Computed values

DFT-r2SCAN predicts that tetragonal CoRh₆Ru [P4/mmm] has a states at the Fermi level per eV per atom of its element (Co 3d) of 1.06, a states at the Fermi level per eV per atom of its element (Ru 4d) of 1.05 and a states at the Fermi level per eV per atom of its element (Rh 4d) of 0.85.
DFT-r2SCAN gives rhombohedral Co₇Si₂Y₃ [R3̄m] a states at the Fermi level per eV per atom of its element (Y 4d) of 0.41, a states at the Fermi level per eV per atom of its element (Co 3d) of 0.65 and a states at the Fermi level per eV per atom of its element (Si 3p) of 0.27.
DFT-r2SCAN gives monoclinic FeLiSe₃V [P2₁/m] a states at the Fermi level per eV per atom of its element (Fe 3d) of 0.18, a states at the Fermi level per eV per atom of its element (V 3d) of 0.27 and a states at the Fermi level per eV per atom of its element (Se 4p) of 0.085.
DFT-r2SCAN gives orthorhombic Ga₄Ni₄Y₃ [Immm] a states at the Fermi level per eV per atom of its element (Y 4d) of 0.68, a states at the Fermi level per eV per atom of its element (Ni 3d) of 0.52, a states at the Fermi level per eV per atom of its element (Ga 4s) of 0.031 and a states at the Fermi level per eV per atom of its element (Ga 4p) of 0.47.
r2SCAN+rVV10 predicts that rock-salt cerium monotelluride has a states at the Fermi level per eV per atom of its element (Ce 5d) of 0.85, a states at the Fermi level per eV per atom of its element (Ce 4f) of 1.01, a states at the Fermi level per eV per atom of its element (Te 5s) of 0.003 and a states at the Fermi level per eV per atom of its element (Te 5p) of 0.056.
DFT-r2SCAN predicts that tetragonal Hf₅NbRh₄ [P4/mmm] has a states at the Fermi level per eV per atom of its element (Hf 5d) of 0.63, a states at the Fermi level per eV per atom of its element (Nb 4d) of 1.31 and a states at the Fermi level per eV per atom of its element (Rh 4d) of 0.44.
DFT-r2SCAN predicts that tetragonal NiSiTa₄ [I422] has a states at the Fermi level per eV per atom of its element (Ta 5d) of 0.48, a states at the Fermi level per eV per atom of its element (Ni 3d) of 0.45 and a states at the Fermi level per eV per atom of its element (Si 3p) of 0.056.
DFT-r2SCAN predicts that MnRh5Zn2 [I4/mmm] has a states at the Fermi level per eV per atom of its element (Mn 3d) of 0.66, a states at the Fermi level per eV per atom of its element (Rh 4d) of 1.01 and a states at the Fermi level per eV per atom of its element (Zn 3d) of 0.022.